BaPd in No. 62 was studied in r2SCAN meta-GGA, where its plasma frequency equals 1.16 eV, its rms Fermi velocity equals 3.12 ×10⁵ m/s, its resistivity times mean free path equals 125 ×10⁻¹⁶ Ω m², its lowest plasma frequency equals 1.08 eV, its highest plasma frequency equals 1.29 eV and its resistivity times mean free path along best axis equals 91.5 ×10⁻¹⁶ Ω m².
Within r2SCAN meta-GGA, Ti5Sb3P in No. 193 (remark: metallic, and in good metals electrons carry most of the heat) is found to have a bulk over shear modulus of 1.89, a longitudinal sound speed of 5.59 km/s, a transverse sound speed of 3.12 km/s, a mean sound speed of 3.47 km/s, a Debye temperature of 397 K and a minimum lattice thermal conductivity of 0.97 W/(m K).
CuCrO3 in No. 2 was studied in r2SCAN+U, where its magnetisation equals 0.23 T.
Within r2SCAN+U, Mg3Cr4(PO4)6 in No. 2 is found to have an energy of formation of -2.65 eV/atom.